First-principles data

Si(110) slab with H atoms on the remaining surface sites, gain peak (mostly the antisymmetric deformation of CH3 bonded to Si) in the infrared difference spectrum (after less before, reacting groups only, field normal to the surface, 20 cm-1 line width) of the step SiH3CH3(g) → SiH2CH3* + H* (at two bonded surface atoms (bare Si and bare Si)), in-plane cell area of 1.3 nm²
functional: r²SCAN+rVV10
remark: not checked against measurements; this method's intensities are noisy on Si and Ge, and weak ones by twofold or more; the product may have lower forms
IR intensity gain per cell, expressed as a single line of equal peak height: 2.5 km/mol

hydroxylated α-cristobalite SiO2(101) (single silanols, 4.9 OH/nm²), gain peak (mostly the antisymmetric deformation of CH3 bonded to N) in the infrared difference spectrum (after less before, reacting groups only, field normal to the surface, 20 cm-1 line width) of the step O-H* + SiMe2(NMe2)2 → O-SiMe(NMe2)2* + CH4, in-plane cell area of 1.6 nm²
functional: r²SCAN+rVV10
remark: not checked against measurements; the product may have lower forms
IR intensity gain per cell, expressed as a single line of equal peak height: 14 km/mol